Simulation summary

Formula, Space group, System, Functional, Remark, Result
Sn_W–H_ad defect pair in a free-standing trigonal-prismatic (2H) WSe₂ monolayer, -, -, rev-vdW-DF2, the same atoms are lower as another defect; such values missed their lab check, charge-state transition level (+1/0) referenced to the VBM 0.01 eV; charge-state transition level (+1/0) under the CBM 1.59 eV; (+1/0) transition level referenced to vacuum -5.31 eV; charge-state transition level (0/-1) referenced to the VBM 0.84 eV; charge-state transition level (0/-1) under the CBM 0.75 eV; (0/-1) transition level referenced to vacuum -4.47 eV
Ni atom inserted into amorphous MgSiO₃, -, mean over cells' lowest sites, DD-PBE0 on r2SCAN geometries, not checked against measurements; a learned potential made the glass; charge or spin leaves the guest in some cells; this method may prefer other sites, charge-state transition level (+3/+2) referenced to the VBM 0.59 eV
W interstitial embedded within the layer of free-standing monolayer WSi₂N₄, -, -, HSE06 hybrid DFT, such values missed their lab check, charge-state transition level (+2/+1) referenced to the VBM -0.37 eV; charge-state transition level (+2/+1) under the CBM 3.01 eV; (+2/+1) transition level referenced to vacuum -5.85 eV; charge-state transition level (-1/-2) referenced to the VBM 2.96 eV; charge-state transition level (-1/-2) under the CBM -0.32 eV; (-1/-2) transition level referenced to vacuum -2.53 eV
wurtzite BeO, P63mc, interstitial Pd, DD-RSH-CAM, a lower state may be missing; less sure for a partly filled d or f shell; the host's gap may be too wide; this method missed its lab check, charge-state transition level (+4/+3) referenced to the VBM 1.93 eV; charge-state transition level (+4/+3) under the CBM 9.73 eV; charge-state transition level (+3/+2) referenced to the VBM 2.90 eV; charge-state transition level (+3/+2) under the CBM 8.76 eV; charge-state transition level (+2/+1) referenced to the VBM 3.74 eV; charge-state transition level (+2/+1) under the CBM 7.92 eV
ordered Hf₀.₅Zr₀.₅O₂, Pc, "(Hᵢ–C_{O}) defect complex, on the O site with 2 Hf + 2 Zr neighbours at a mean 2.19 Å, net spin 1 μB at charge 0 and 0 μB at charge -1, in a metastable form at charge 0", DD-r2SCAN, one charge is never the lowest (negative U), charge-state transition level (0/-1) referenced to the VBM 2.91 eV; charge-state transition level (0/-1) under the CBM 3.42 eV
Mg3CdTe4, P-43m, "Sc on Cd's site, an ordered alloy", r2SCAN+rVV10 with HSE06 band edges + a polaron self-interaction correction, "spin-orbit coupling matters here, and is left out; less sure for a partly filled d or f shell; the host's gap may be too narrow; this method missed its lab check", charge-state transition level (+1/0) referenced to the VBM 1.90 eV; charge-state transition level (+1/0) under the CBM 0.86 eV
alpha-quartz germanium dioxide, -, Auᵢ defect, r2SCAN with HSE06 band edges, "a lower state may be missing; spin-orbit coupling matters here, and is left out; less sure for a partly filled d or f shell; an unsure finite-size correction; the host's gap may be too narrow", charge-state transition level (+2/+1) referenced to the VBM 1.43 eV; charge-state transition level (+2/+1) under the CBM 4.05 eV
alpha-Si3N4, P31c, "Y on Si's site, on the 6c site with 4 N neighbours at a mean 1.74 Å", HSE06 hybrid DFT, the carriers may be the host's own; a charge may not be stable; the host's gap may be too narrow; not checked against measurements, charge-state transition level (-1/-3) referenced to the VBM 5.72 eV; charge-state transition level (-1/-3) under the CBM 0.41 eV
rutile titanium dioxide, -, "Ru_{Ti} defect, net spin 3 μB at charge +1 and 2 μB at charge 0, in a metastable form at charge +1", HISS, depends on the cell's size; this method missed its lab check, charge-state transition level (+1/0) referenced to the VBM 1.82 eV; charge-state transition level (+1/0) under the CBM 2.33 eV
t-hafnium oxide, -, Ni_{Hf} defect, DD-RSH-CAM, less sure for a partly filled d or f shell; this method missed its lab check, charge-state transition level (-2/-4) referenced to the VBM 6.64 eV; charge-state transition level (-2/-4) under the CBM 0.70 eV
Si2CN4, Aea2, In on C's site, HSE06 hybrid DFT, the host's gap may be too narrow; not checked against measurements, charge-state transition level (+2/+1) referenced to the VBM 0.94 eV; charge-state transition level (+2/+1) under the CBM 4.84 eV
tetragonal strontium titanate, -, "Tc_{Ti} defect, net spin 2 μB at charge +1 and 3 μB at charge 0", r2SCAN meta-GGA, depends on the cell's size; may include a distortion of the host itself; this method missed its lab check, charge-state transition level (+1/0) referenced to the VBM 1.16 eV; charge-state transition level (+1/0) under the CBM 1.14 eV
Pt atom inserted into amorphous HfO₂, -, mean over cells' lowest sites, DD-PBE0 on r2SCAN geometries, not checked against measurements; a learned potential made the glass, charge-state transition level (+4/+2) referenced to the VBM 1.61 eV; charge-state transition level (+2/0) referenced to the VBM 2.98 eV; charge-state transition level (0/-1) referenced to the VBM 4.84 eV
Rh atom inserted into amorphous GeS₂, -, mean over cells' lowest sites, PBEsol on r2SCAN geometries, not checked against measurements; a learned potential made the glass; the guest binds to a flaw of the glass in some cells, charge-state transition level (+1/-1) referenced to the VBM 0.51 eV
Pd adsorbed on free-standing monolayer 1T-ZrS₂, -, -, r2SCAN+rVV10 with spin–orbit coupling, such values missed their lab check, charge-state transition level (+1/0) referenced to the VBM 0.01 eV; charge-state transition level (+1/0) under the CBM 1.48 eV; (+1/0) transition level referenced to vacuum -6.75 eV
galena (lead sulfide), -, Al_{Pb} defect, r2SCAN+rVV10 with HSE06 band edges + a hydrogenic model with r2SCAN's band mass, "spin-orbit coupling matters here, and is left out; this method missed its lab check", charge-state transition level (+1/0) referenced to the VBM 0.80 eV; charge-state transition level (+1/0) under the CBM 0.00 eV
α-Al2O3, R-3c, "Mg on Al's site next to Si on Al's site, in its lowest form at each charge", DD-r2SCAN, the pair may not be bound; its two charges lie on unlike sites or axes; not checked against measurements, charge-state transition level (0/-2) referenced to the VBM 8.75 eV; pressure coefficient of ε(0/-2) − E_V 40 meV/GPa; pressure coefficient of E_C − ε(0/-2) 10 meV/GPa
Sn atom inserted into amorphous Zr₂Al₂O₇, -, mean over cells' lowest sites, HSE06 on r2SCAN geometries, "not checked against measurements; a learned potential made the glass; charge or spin leaves the guest in some cells; a charge between them is left out, as it didn't stay on the guest", charge-state transition level (+2/0) referenced to the VBM 3.88 eV
quartz (silica), P3₂21, "(Zr_{Si}–Zr_{Si}) defect complex, net spin 1 μB at charge +1 and 0 μB at charge 0", HISS, it has rearranged away from the named sites; the pair isn't bound at some charges; this method missed its lab check, charge-state transition level (+1/0) referenced to the VBM 1.44 eV; charge-state transition level (+1/0) under the CBM 7.53 eV
cubic ordered Ga₀.₇₅Al₀.₂₅P, P4̄3m, "Ba_{Ga} defect, an ordered alloy", G0W0@r2SCAN + r2SCAN relaxation energies, not converged with the cell's size; not checked against measurements, charge-state transition level (+1/0) referenced to the VBM 0.43 eV; charge-state transition level (0/-1) referenced to the VBM 1.12 eV
orthorhombic ordered Mg₀.₅Zn₀.₅O, Pmc2₁, "Bᵢ defect, an ordered alloy", DD-RSH-CAM, a lower state may be missing; the host's gap may be too wide; this method missed its lab check, charge-state transition level (+3/+1) referenced to the VBM 4.08 eV; charge-state transition level (+3/+1) under the CBM 1.65 eV; charge-state transition level (+1/0) referenced to the VBM 5.56 eV; charge-state transition level (+1/0) under the CBM 0.17 eV
2H-MoS2, P63/mmc, "vacancy of S, net spin 0 μB at charge 0 and 1 μB at charge -1", r2SCAN meta-GGA, may be a broken-symmetry spin state; this method missed its lab check, charge-state transition level (0/-1) referenced to the VBM 0.63 eV; charge-state transition level (0/-1) under the CBM 0.36 eV
MgZn3Se4, P-43m, "P on Mg's site, an ordered alloy", G0W0@r2SCAN + r2SCAN relaxation energies, the host's gap may be too narrow; not converged with the cell's size; not checked against measurements, charge-state transition level (+1/0) referenced to the VBM 2.06 eV; charge-state transition level (0/-1) referenced to the VBM 2.32 eV
LiNbO3-type lithium tantalate, -, Ce_{Li} defect, G0W0@r2SCAN + r2SCAN relaxation energies, less sure for a partly filled d or f shell; the host's gap is unsure; a doubtful quasiparticle; not converged with the cell's size; not checked against measurements, charge-state transition level (+3/+2) referenced to the VBM 2.94 eV